Computed values

SiCl4 on dried a-SiO2, free OH density 1.4 × 10¹⁴ cm⁻², with strained, exposed Si, coverage 0.69 per nm², reacted: split into SiCl3 (on O) and Cl (on Si), 1 Si-Cl bond opened / rev-vdW-DF2//r2SCAN+rVV10 (remark: the same calculation in r2SCAN+rVV10 missed its lab check; one small patch, and a learned potential made the glass; the surface is metastable, as it has a lower form; other products may be lower) / reactive adsorption energy from the gas (negative if exothermic): -2.95 eV